DFT results

Calculations on Ag4SbAs3Se4 (space group Pm) with r2SCAN yield a mean distance from Sb to its 4 nearest neighbours of 2.679 Å and a mean distance from As to its 4 nearest neighbours of 2.557 Å.